DFT results

- Hf2TiO6 (Immm, no. 71): DFT-PBEsol ΔHf -3.26 eV per atom
- SrCdPCl (Pmm2, no. 25): PET-OMat-S (machine-learned potential) ΔHf -1.04 eV per atom